First-principles data

At the r²SCAN level, cobalt distannide (I4/mcm) shows an elastic constant (C11) of 222 GPa, an elastic constant (C12) of 47.9 GPa, an elastic constant (C13) of 53.0 GPa, an elastic constant (C33) of 191 GPa, an elastic constant (C44) of 53.0 GPa and an elastic constant (C66) of 70.0 GPa.